## electron-impact ion-pair formation from gas-phase SnH2(CO) producing SnH2⁻ and CO⁺
r²SCAN-D4//ωB97X-D3(BJ) results
remark: not checked against measurements
thermochemical threshold at 0 K: 13.11 eV

## the gas-phase dissociative ionization e⁻ + Hf(OiPr) → Hf + OiPr⁺ (rearranged) + 2 e⁻
B2GP-PLYP-D3(BJ)//ωB97X-D3(BJ) results
remark: not checked against measurements; an atom's spin-orbit lowering may be too small
thermochemical threshold at 0 K: 11.02 eV

## reaction BHCl2(g) + e⁻ → BHCl(g) + Cl⁻(g)
PBE0-D3(BJ)//ωB97X-D3(BJ) results
remark: not checked against measurements
thermochemical threshold at 0 K: 1.65 eV

## gas-phase ion-pair formation e⁻ + GaMe(O2CH) → Ga(O2CH)⁺ + CH3⁻ + e⁻
PBE0-D3(BJ)//ωB97X-D3(BJ) results
remark: not checked against measurements
thermochemical threshold at 0 K: 10.39 eV